Simulation summary

rev-vdW-DF2 predicts that the (101̄0) Ti₂CN surface in R3̄m, No. 166 (5.2 Å thick film) has a workfunction of 4.20 eV. PBEsol predicts that the (10-11) surface of Au2In3Sn in R-3m (4.0 Å film) has a workfunction of 4.14 eV. r2SCAN gives the (101̄0) HfN surface in P6₃/mmc, No. 194 (13.6 Å thick film) a workfunction of 3.95 eV. As measured, HfN (Fm-3m) has a work function of 3.7 eV. PBE predicts that the (112̄0) HfWN₂ surface in P6̄m2, No. 187 (4.4 Å thick film) has a workfunction of 4.02 eV. PBEsol gives the (111) PdTe₂ surface in Pa3̄, No. 205 (11.4 Å thick film) a workfunction of 4.98 eV. PBE gives the (110) B2 TiCo surface (6.3 Å thick film) a workfunction of 4.14 eV. PBE+rVV10L predicts that the (010) surface of TiW in Cmmm (9.1 Å film) has a workfunction of 4.74 eV. PBE gives a thin (110)-oriented layer of CoPt (thickness of about 11 Å, with substitution of the outermost Pt by Si) a workfunction of 4.32 eV. PBEsol predicts that the (110) B2 AgCd surface (11.7 Å thick film) has a workfunction of 4.53 eV. PBE predicts that Ga substituting for W in a sheet of WSe2 (1 in 12) has a workfunction of 4.79 eV. PBEsol predicts that the (10-11) surface of Cu2Al3 in P-3m1 (8.8 Å film) has a workfunction of 4.27 eV. PBEsol predicts that a thin (100)-oriented layer of BaZn₂Sn₂ (thickness of about 7 Å, with substitution of the outermost Ba by Na) has a workfunction of 4.24 eV. rev-vdW-DF2 gives the (010) CoNiSi₂ surface in Pmc2₁, No. 26 (17.2 Å thick film) a workfunction of 4.46 eV. PBE gives the (111) L12 AuPd₃ surface (4.5 Å thick film) a workfunction of 5.28 eV. PBEsol gives a (010) film of MgIn2 (about 9 Å thick ({001} on the underlying tetragonal axes)) a workfunction of 3.99 eV. LDA predicts that the (100) Mn₂Fe₃ surface in C2/m, No. 12 (10.4 Å thick film) (remark: doubtful) has a workfunction of 4.74 eV.